Formula  Symmetry  Case  Method  Remark  Result
rutile-phase TiO2  -  (100) film strained 25% of the way to the lattice of SnO2, space group Pnn2, the ideal rutile cell's axes  r2SCAN+rVV10  this method missed its lab check; functionals disagree on how polar it is; the cell is polar, so this may be a frozen ferroelectric's response; r2SCAN+rVV10 missed a lab check of how strain shifts anatase's soft mode; undoped rutile TiO2 comes out much too soft  soft-mode frequency (E ∥ a) 113 cm^-1; soft TO mode frequency for E ∥ b 94 cm^-1; c-axis soft-mode frequency 103 cm^-1; relative weight of the soft mode in the phonon part of the permittivity (E ∥ a) 0.99; soft-mode share of the b-axis lattice permittivity 0.99; ratio of the soft-mode dielectric strength to the ionic permittivity along c 1
Cl solute at the Σ5(310)[001] STGB in fcc Ir  -  one solute atom per 0.94 nm²  RPBE  only its sign in r2SCAN was checked against measurements  Rice-Wang ΔW_sep per solute, no solute migration to a better surface site after cleavage (< 0 embrittling) -3.85 eV
hydroxylated α-cristobalite SiO2(101) (single silanols, 4.9 OH/nm²)  -  C atom (in C6H18HfN3; bonded to 3 H and N; one of 2 alike) of the adsorbed product of the step O-Hf(NEtMe)3* + NH3 → O-Hf(NH2)(NEtMe)2* + HNEtMe (earlier: Hf(NEtMe)4 binds at O-H and loses NEtMe as HNEtMe), coverage 0.61 per nm²  r2SCAN ΔSCF on r2SCAN+rVV10 geometries  not checked against measurements; the product may have lower forms  C 1s binding energy shift vs. C bound to 3 H and N in gaseous TEMAH 0.01 eV; initial-state C 1s CLS (ref. C bound to 3 H and N in TEMAH gas) 0.35 eV; screening contribution to the C 1s binding energy shift with respect to C bound to 3 H and N in gaseous TEMAH -0.34 eV
a rearranged form of amorphous InGaZnO4 with OH, after adsorbing 3.4 HF per nm²  -  1.16 nm² cell  r2SCAN+rVV10  a rebuilt layer, which a real surface needn't reach; one patch of a glass that a learned potential made  avg. Bader partial charge prior to modification, surface In binding 1 added F 1.96 e; mean net atomic charge (Bader) after modification, surface In with 1 added F neighbors 2.02 e; mean In–O back-bond length before modification, for back bonds that stay intact, surface In bonded to 1 of the added F 2.137 angstrom; average length of the unbroken In–O back bonds after surface modification, for surface In atoms with 1 added F attached 2.179 angstrom
amorphous In2O3  -  In atom (bonded to 5 O; 2.71 Å from the defect) at an O vacancy (charge +2; the missing O was bonded to 4 In; nearest metals In at 2.2 Å, In at 2.4 Å, In at 2.4 Å, In at 2.7 Å and In at 4.0 Å)  r²SCAN  not checked against measurements; a learned potential made the glass; without the cell's charged background, about 0.2 eV higher per unit of positive charge; with the core hole its sign may differ  initial-state contribution to the In 1s binding energy shift from the average over In atoms in the defect-free film 0.37 eV; initial-state ΔBE(In 1s) vs. the same atom without the defect 0.12 eV
Cd adatom on a free-standing graphene monolayer with one missing C atom  -  -  r2SCAN+rVV10  not checked against measurements  permeation barrier across the sheet, referenced to the landing site 4.11 eV
Ti(NMe2)4 adsorbed on Si(111), with one H on each top Si atom  -  coverage 0.87 per nm², intact  HSE06-D3//r2SCAN+rVV10  not checked against measurements  binding energy to the surface (negative if bound) -0.68 eV
TaSi2  P6222  off-center P on Ta's site  RPBE + defect scattering theory  not checked against measurements  orientationally averaged specific residual resistivity (dilute limit) 55.3 μΩ cm per at.%
solution reaction NH3 + Sn(OH)2(CH3)(OSn(OH)2(CH3)) → Sn(OH)2(CH3)(NH2) + Sn(OH)3(CH3) (solvent: water)  -  undissociated molecules at 1 mol/L in pure water, no explicit solvent  PBE0-D3(BJ)/SMD//B3LYP-D4  checked against only a few measurements  reaction Gibbs energy ΔrG at 25 °C 17.8 kJ mol⁻¹
GaN  -  B–F defect pair (B_Ga–F_N), charge +2, Cs symmetry, local vibrational mode: the 6th highest of 9, mostly of atoms other than the defect's B and F, in a phonon gap  r²SCAN  -  mode kinetic energy fraction on N at 1.52 Å from the defect's B 0.43; mode kinetic energy fraction on N at 1.53 Å from the defect's B 0.40
N(CH3)2 adlayer on Mo/Si-terminated t-MoSi2(110)  -  1.25 nm² cell  rev-vdW-DF2  not checked against measurements; a forced packing, past saturation  mean energy of formation per adspecies at a surface density of 6.4 nm⁻², relative to CH4(g), NH3(g) and H2(g) 1.97 eV
amorphous In-Ga-Zn oxide (In:Ga:Zn = 2:1:3)  -  O atom (bonded to 2 In and 1 Zn; 3.14 Å from the defect) at an O vacancy (charge 0; the missing O was bonded to 2 In and 1 Zn; nearest metals Zn at 1.7 Å, In at 1.9 Å, In at 2.1 Å, In at 3.3 Å and Zn at 3.5 Å)  r²SCAN  such values missed their lab check; a learned potential made the glass; it may ionize in a larger cell  ¹⁷O quadrupolar coupling constant C_Q 4.32 MHz; quadrupolar asymmetry parameter ηQ 0.54
(0001)-oriented β-Si3N4 with 6.0 NH2 and 6.0 NH surface species per nm²  -  band of the skeletal bend at CH bonded to two C and Hf (mixed with the skeletal bend at Hf bonded to five C and three N; bend of CH bonded to two C and Hf; the higher in wavenumber of 2 such; 2 modes per cell) at the reacting site after the step N-H* + HfCp(NMe2)3 → N-Hf(C5H5)(NMe2)2* + HNMe2, 1.5 nm² cell  GGA-PBEsol  not checked against measurements; the product may have lower forms; rough, from few k-points  in-plane IR intensity per cell (x + y) 1.8 km/mol
breakdown of CHCHCH already adsorbed on Al/Ni-terminated NiAl(110) into C2H2* and CH*  -  -  RPBE//rev-vdW-DF2  -  energy barrier for the surface reaction from the adsorbed initial state 0.91 eV
aqueous speciation reaction [NbO(OH)3(H2O)2] + NH3 = [NbO(NH3)(OH)3(H2O)] + H2O  -  -  PBE0-D3(BJ)/SMD//B3LYP-D4 with 12 explicit outer waters  not checked against measurements, and ωB97M-V/SMD's mean absolute error on binding constants is 1.8 log units  common logarithm of the reaction equilibrium constant at 25 °C 3.2
gaseous CHCl2Br  -  name: bromodichloromethane  ωB97M-V without VV10//ωB97X-D3(BJ)  -  molecular dipole moment 0.98 D; mean static electronic polarizability volume α′ 9.54 Å3